Simulation summary

crystal & symmetry & system & method & remark & result & experiment \\
\hline
Sc1 Te8 Zr4 & R$\bar{3}$m, #166 & - & r²SCAN & - & root mean square Fermi velocity 4.93 10⁵ m/s & - \\
Tb2Sn2O7 & Fd-3m & - & r²SCAN & - & density 7.84 g/cm3; decomposition energy (negative if stable) -82 meV per atom & - \\
Li2BaMnV2O8 & P-3 & (01-11) surface & r2SCAN+U & - & ionization energy 4.29 eV & - \\
P1 Pd5 Zn1 & P4/mmm, #123 & - & r²SCAN & - & root mean square Fermi velocity 6.65 10⁵ m/s; plasma frequency ω$_{p}$ along a 4.43 eV; ω$_{p}$,b 4.43 eV; plasma frequency along the c axis 5.20 eV & - \\
BiSe2 & C2/m & - & r2SCAN+rVV10 & - & density 7.27 g/cm3; decomposition energy (negative if stable) 16 meV per atom; cohesive energy of the solid 2.98 eV atom⁻¹ & - \\
MnFe2Ge3 & Cmmm & (110) surface & r²SCAN & - & surface energy per unit area 1.41 J/m2 & - \\
Hg1 In2 S4 & Fd$\bar{3}$m, #227 & - & r²SCAN & - & enthalpy of formation -0.65 eV atom⁻¹ & - \\
Ho2 O2 S1 & P$\bar{3}$m1, #164 & - & r2SCAN+rVV10 & - & density 8.20 g/cm3; decomposition energy (negative if stable) -115 meV per atom & density 8.02 g/cm³ (X-ray) \\
Cd1 K1 Sc1 Te3 & Cmcm, #63 & - & r2SCAN+rVV10 & - & enthalpy of formation -1.12 eV atom⁻¹ & - \\
Ho4GaSe3 & Pm-3m & - & r2SCAN+rVV10 & - & enthalpy of formation -1.78 eV atom⁻¹ & - \\
B4 Cu1 La2 Ni4 & C2/m, #12 & - & phonons alone in r2SCAN, at 300 K & - & electron MFP at 300 K from r²SCAN 3.3 nm & - \\
Ca7 O2 Sb3 & Cmmm, #65 & - & r²SCAN & - & intermediate-to-maximum principal plasma frequency ratio 0.92; planar-surface α$_{s}$ 71 %; negative of the ratio of the real to the imaginary part of the permittivity at 1550 nm 0.36; reflectance at 1550 nm 51 %; reflectance difference between polarizations at 1550 nm 23 points & - \\
Bi1 Ca1 Li1 & Pnma, #62 & - & a fit to the RPA's screening (on r2SCAN's bands) & - & reciprocal screening length 1.13 Å⁻¹ & - \\
Cd1 O3 Zn2 & Cmc2$_{1}$, #36 & - & HSE & - & computed E$_{g}$ 1.86 eV & - \\
Gd2 Te3 & Pnma, #62 & - & r²SCAN & the magnetic order is undecided & net magnetic moment μ 0.00 μ_B/atom & - \\
Y4NiS3 & Pm-3m & - & r²SCAN & - & enthalpy of formation -1.73 eV atom⁻¹ & - \\
Fe9 O24 Ti7 & P1, #1 & - & r2SCAN+U+rVV10, with HSE06's ε∞ & - & low-frequency dielectric constant 21.7 & - \\
Pd7 Se2 & P2$_{1}$/c, #14 & - & r²SCAN & - & computed E$_{g}$ 0.00 eV & - \\
Hf4GaC3 & P63/mmc & - & r²SCAN & - & elastic shear modulus 144 GPa; modulus of elasticity in tension 343 GPa & - \\
Na4GeO4 & P-1 & - & r²SCAN & - & κ$_{lat}$ along the a axis at 300 K from the phonon Boltzmann equation in r2SCAN 3.36 W/mK; r2SCAN lattice thermal conductivity κ$_{L}$ in the b direction at 300 K from the phonon Boltzmann equation 3.45 W/mK; κ$_{L}$ along c at 300 K (r2SCAN-BTE) 3.47 W/mK; phonon mean free path at 50% cumulative lattice thermal conductivity at 300 K (BTE, r2SCAN) 18.2 nm; direction-averaged phonon thermal conductivity of the isotopically pure crystal at 300 K from the Boltzmann transport equation with r2SCAN 3.41 W/mK; 4ph scattering rate Γ$_{4ph}$ normalised by the total rate for heat-carrying modes at 300 K (BTE with r2SCAN force constants) 8.0 % & - \\
MgMoN2 & P63/mmc & - & r²SCAN & - & phonon thermal conductivity κ$_{ph}$ in the direction where it is highest, from the Boltzmann equation with r2SCAN at 300 K 67.24 W/mK & - \\
Sb3Te2S8 & C2/m & - & r2SCAN+rVV10 & - & net magnetic moment μ 0.00 μ_B/atom & - \\
Co1 Ni2 Se4 & Cm, #8 & - & r2SCAN+rVV10 & - & elastic shear modulus 41 GPa; modulus of elasticity in tension 107 GPa & - \\
Mg2RuSi2 & C2/m & - & r2SCAN with the coupling to phonons & - & r2SCAN Sommerfeld coefficient 5.91 mJ/(mol K²) & - \\
Cu2ZnGeTeS3 & Cm & temperature: 900, carriers: electrons, doping: 19 & r²SCAN & - & AMSET electron mobility along the second-best axis at 900 K 56 cm² V⁻¹ s⁻¹; relative contribution of polar optical phonons to electron scattering in the pure crystal at 900 K 84 %; polar optical phonon scattering rate of electrons in the pure crystal at 900 K 72.2 per ps; electron mobility at n = 10¹⁹ cm⁻³ and 900 K (AMSET) 40 cm² V⁻¹ s⁻¹; AMSET n-type conductivity at 900 K for n = 10¹⁹ cm⁻³ 65 S/cm; n-type power factor anisotropy at 900 K (AMSET, best-axis peak over worst-axis value at the same doping) 1.8 & - \\
Ca1 Ir2 Zr2 (110) & I4/mmm, #139 & - & r²SCAN & - & WF 3.61 eV & - \\
As1 In1 Se1 Zn1 & R3m, #160 & - & AMSET without the carriers' screening of phonons (r2SCAN's bands fitted to HSE06's, with spin-orbit coupling) & - & Fröhlich scattering fraction for holes in the impurity-free crystal at 600 K 92 %; p-type power factor anisotropy at 600 K (AMSET, best-axis peak over worst-axis value at the same doping) 7.3; (S²σ)_max for hole doping along the highest-PF axis (AMSET, T = 600 K) 16.0 μW/(cm K²); AMSET electrical conductivity at 600 K for a hole concentration of 10¹⁹ cm⁻³ 59 S/cm; AMSET-calculated mobility at 600 K for a hole concentration of 10¹⁹ cm⁻³ 37 cm² V⁻¹ s⁻¹ & - \\
S2 Sc3 Se1 & Immm, #71 & compare: mixture & RPBE & - & V$_{RPBE}$ 19.26 Å³ per atom; ΔE$_{f}$ (RPBE) -1.661 eV atom⁻¹ & - \\
Ca3 N3 V1 & Cmcm, #63 & - & r²SCAN & - & B$_{0}$ 94 GPa & - \\
Ti4Al2CO & P-3m1 & - & isotropic Eliashberg theory in r2SCAN & - & superconducting T$_{c}$ within the isotropic approximation to Eliashberg theory 0.2 K & - \\
alpha-BaCu$_{2}$S$_{2}$ & - & - & DD-r2SCANH with spin-orbit coupling & - & excess of the smallest direct bandgap over the fundamental bandgap at the DD-r2SCANH level 0.00 eV & - \\
Na2Pd6P & Fm-3m & - & r²SCAN & - & net magnetic moment μ 0.00 μ_B/atom & - \\